Calculated properties

[RPBE] germanium-I, Li_i-Si_Ge complex, at the measured lattice, charge +1, C2v symmetry, local vibrational mode: the highest of 6, shared by the defect's Si and Li: harmonic frequency calculated in the 64-atom host supercell with one k-point = 387 cm^-1